Calculated properties

When Y$_{3}$S$_{5}$ (P2$_{1}$/m, No. 11) is calculated with r2SCAN+rVV10, the E$_{form}$ is -2.27 eV per atom.
When NaSrP (P4/nmm, No. 129) is calculated with BEEF-vdW, the E$_{form}$ is -0.82 eV per atom.
We ran DFT-r2SCAN on L10 CrPt and found that its magnetic moment per atom is 0.00 μB/atom.
When Ga$_{2}$GeTe$_{4}$ (P1, No. 1) is calculated with r2SCAN+rVV10, the atomic volume is 31.9 Å3/atom.
We ran DFT-r2SCAN on Ca3Fe2Pd2As4 (C2/m) and found that its shear elastic modulus is 37 GPa and its E is 97 GPa.
We ran DFT-r2SCAN on CrRhSn$_{2}$ (P$\bar{3}$m1, No. 164) and found that its density is 8.42 g/cm³, its decomposition energy (negative if stable) is 41 meV atom⁻¹, its cohesive energy of the solid is 4.13 eV per atom and its density of states at the Fermi level is 0.34 per eV per atom.
When CsRb4GeO3(NH)(NH2) (P-1) is calculated with B3LYP, the atomic volume is 20.3 Å3/atom.
When MgBeSe2 (I-42d) is calculated with DFT-HSE06, the calculated band gap is 3.65 eV.
When Mg$_{9}$N$_{2}$Te$_{6}$ (P$\bar{4}$m2, No. 115) is calculated with r2SCAN+rVV10, the density is 4.12 g/cm³ and the cohesive energy of the solid is 3.34 eV per atom.
When Bi$_{2}$NiSiS$_{6}$ (Pnma, No. 62) is calculated with r2SCAN+rVV10, the magnetic moment per atom is 0.00 μB/atom.
When BaCaPd$_{2}$O$_{5}$ (Cmcm, No. 63) is calculated with DFT-r2SCAN, the atomic volume is 14.3 Å3/atom.
We ran DFT-r2SCAN on YNb$_{3}$Fe$_{8}$ (P3m1, No. 156) and found that its density is 7.80 g/cm³, its decomposition energy (negative if stable) is 49 meV atom⁻¹, its cohesive energy of the solid is 5.04 eV per atom and its density of states at the Fermi level is 0.77 per eV per atom.
We ran DFT-r2SCAN on HgAu2In4Te8 (P-42m) and found that its incompressibility is 22 GPa.
When TlTiF$_{5}$ (Pnma, No. 62) is calculated with G0W0 with the Bethe-Salpeter equation (from r2SCAN), the lowest direct exciton energy (G0W0+BSE) is 5.51 eV and the calculated electron–hole binding energy counted in the optical gap E$_{opt}$ is 1.92 eV.
When YAl$_{3}$N$_{4}$ (Cm, No. 8) is calculated with derived from G₀W₀@HSE06, the G₀W₀ quasiparticle gap opening relative to HSE06 is 0.71 eV.
We ran r2SCAN+U on Cu$_{6}$FeAlRh$_{6}$O$_{15}$ (P3m1, No. 156) (remark: the magnetic order is undecided) and found that its highest magnetic moment on any atom is 3.58 μ_B and its saturation magnetization is 0.00 T.